Computed values

compound; space group; system; experiment; functional; result
8H-SiC; P63mc; -; SiC (3C, F-43m): electronic permittivity = 6.52; DFT (PBEsol); "minimum optical phonon frequency ω_min at the Γ point (imaginary modes negative) 109.3 cm^-1; average ε_∞ 7.165"
hexagonal CrSi2; P6422; -2.4% [0001] uniaxial strain; -; PET-MAD-S 1.6 (machine-learned potential); minimum optical phonon frequency ω_min at the Γ point (imaginary modes negative) 199.7 cm^-1
CuPt-ordered InGaAs2; -; (0001) in-plane biaxial strain of +2.4%; -; PET-OMat-S (machine-learned potential); minimum optical phonon frequency ω_min at the Γ point (imaginary modes negative) 45.23 cm^-1
trigonal YbMg2Bi2; P-3m1; under biaxial strain of +2.4% in the (0001) plane, other dimensions fixed; -; DFT (PBE); minimum optical phonon frequency ω_min at the Γ point (imaginary modes negative) 51.87 cm^-1
gamma-P3N5; Imm2; -2.4% uniaxial strain along [001]; -; DFT (PBEsol); "minimum optical phonon frequency ω_min at the Γ point (imaginary modes negative) 257.6 cm^-1; average ε_∞ 5.428; zero-frequency electronic refractive index (directional average) 2.330"
monoclinic SnPtS2Se2; Pm; at a pressure of 8 GPa; -; PBE+D3(BJ); minimum optical phonon frequency ω_min at the Γ point (imaginary modes negative) 99.78 cm^-1
orthorhombic Ga3PAs2; Imm2; -; -; GFN1-xTB (tight binding); minimum optical phonon frequency ω_min at the Γ point (imaginary modes negative) 64.37 cm^-1
Li6ZnO4; P42/nmc; +1% biaxial strain in the (001) plane; -; PET-OMAD-S (machine-learned potential); minimum optical phonon frequency ω_min at the Γ point (imaginary modes negative) 131.7 cm^-1
hexagonal PbZnS2; P63mc; -; -; rVV10; minimum optical phonon frequency ω_min at the Γ point (imaginary modes negative) 21.10 cm^-1
orthorhombic VFe2Sn; Ama2; -; -; MACE-MPA-0 (machine-learned potential); minimum optical phonon frequency ω_min at the Γ point (imaginary modes negative) 32.54 cm^-1
CdHgSSe; P3m1; -3% biaxial strain in the (0001) plane; -; PET-OMAD-S (machine-learned potential); minimum optical phonon frequency ω_min at the Γ point (imaginary modes negative) 23.83 cm^-1
cubic TaAg3; Pm-3m; -; -; DFT (PBE); minimum optical phonon frequency ω_min at the Γ point (imaginary modes negative) 65.06 cm^-1
trigonal In3Al3N5P; P3m1; -; -; PET-OMAD-S (machine-learned potential); minimum optical phonon frequency ω_min at the Γ point (imaginary modes negative) 32.55 cm^-1
WMo; Cmmm; +2% biaxial strain in the (010) plane, other dimensions held; -; DFT (PBE); minimum optical phonon frequency ω_min at the Γ point (imaginary modes negative) 119.7 cm^-1
hexagonal NbAl; P-6m2; -; -; PET-OMat-S (machine-learned potential); minimum optical phonon frequency ω_min at the Γ point (imaginary modes negative) 203.5 cm^-1
LiCaAgAl; F-43m; at 2.5 GPa; -; DFT (PBEsol); minimum optical phonon frequency ω_min at the Γ point (imaginary modes negative) 126.7 cm^-1
SnSi7; P-43m; -; -; DFT (PBEsol); minimum optical phonon frequency ω_min at the Γ point (imaginary modes negative) 89.08 cm^-1
monoclinic Ge3HfO8; P2/m; -; -; DFT (PBEsol); "minimum optical phonon frequency ω_min at the Γ point (imaginary modes negative) 111.0 cm^-1; average ε_∞ 4.623; zero-frequency electronic refractive index (directional average) 2.150"
orthorhombic Sn3HfF10; Pmmm; -; -; SevenNet-0 (machine-learned potential); minimum optical phonon frequency ω_min at the Γ point (imaginary modes negative) -197.7 cm^-1
orthorhombic HfGeO4; Cmmm; under biaxial strain of +3% in the (001) plane, other dimensions fixed; -; SevenNet-l3i5 (machine-learned potential); minimum optical phonon frequency ω_min at the Γ point (imaginary modes negative) 133.2 cm^-1
trigonal BaSr2MgGe2O8; P-3m1; using the BaSr2MgSi2O8 cell parameters; -; DFT (PBE); minimum optical phonon frequency ω_min at the Γ point (imaginary modes negative) -92.23 cm^-1
hexagonal MoP; -; at a pressure of 2.5 GPa; -; DFT (PBEsol); minimum optical phonon frequency ω_min at the Γ point (imaginary modes negative) 417.3 cm^-1
Ga4TeSe3; P3m1; -; -; PET-OMAD-S+D3(BJ) (machine-learned potential); minimum optical phonon frequency ω_min at the Γ point (imaginary modes negative) 15.29 cm^-1
rhombohedral MnFe3; R-3m; -; -; MEAM (force field); minimum optical phonon frequency ω_min at the Γ point (imaginary modes negative) 90.64 cm^-1